Computed values

Ba$_3$BiO (space group Pm$\bar{3}$m, No. 221), (100) facet, terminated by a half layer of Ba$_2$O, with BaBi beneath by r2SCAN+rVV10 → mean in-plane tensile surface stress 1.3 N/m
La$_5$Si$_2$Bi$_2$ (space group Cmce, No. 64), (110) facet, terminated by a half layer of La, with La and Si beneath by r2SCAN+rVV10 → mean in-plane tensile surface stress 1.4 N/m
In$_6$Se$_7$ (space group P2$_1$/m, No. 11), (100) facet, InSe-terminated, with Se beneath by r2SCAN+rVV10 → mean in-plane tensile surface stress 0.5 N/m
LaCoAl$_4$ (space group Pmma, No. 51), (101) facet, terminated by a half layer of Al, with La beneath by r2SCAN meta-GGA → mean in-plane tensile surface stress 1.9 N/m
Sc$_2$Cu$_2$Zn$_3$ (space group C2/m, No. 12), (001) facet, Zn-terminated, with Sc beneath by r2SCAN meta-GGA → mean in-plane tensile surface stress 1.2 N/m
MgPt5Ge (space group P4/mmm), (112) surface, ending in 2 Pt over MgPtGe by r2SCAN meta-GGA → mean in-plane tensile surface stress 2.4 N/m
orthorhombic GaPd2Dy (space group Pnma), (101) slab, outermost layer Dy, subsurface Dy and Pd2Ga by r2SCAN meta-GGA → mean in-plane tensile surface stress 0.6 N/m
CaAgBi (space group P6$_3$mc, No. 186), (10$\bar{1}$0) facet, AgBi-terminated, with 2 Ca beneath by r2SCAN+rVV10 → mean in-plane tensile surface stress 0.4 N/m
alpha-ThSi2-type lanthanum digermanide (space group I4$_1$/amd, No. 141), (105) facet, Ge-terminated, with La, Ge and Ge beneath by r2SCAN meta-GGA → mean in-plane tensile surface stress 1.3 N/m
AgGeNbO5 (space group C2/c), (100) surface, ending in O over O and AgGeNbO by r2SCAN meta-GGA → mean in-plane tensile surface stress 0.1 N/m
spinel CuZr$_2$S$_4$, (110) facet, terminated by a half layer of ZrS$_2$, with CuZrS$_2$ beneath by r2SCAN meta-GGA → mean in-plane tensile surface stress -0.8 N/m
Rb3Au3Sb2 (space group R-3m), (01-12) surface, ending in half a plane of RbAu over Rb by r2SCAN+rVV10 → mean in-plane tensile surface stress 0.0 N/m